r2SCAN with the RPA's correction predicts that the neutral carbon vacancy in ordered Ta₀.₅Nb₀.₅C in R3̄m has a RPA-corrected E_vac (most electronegative element) of 0.56 eV.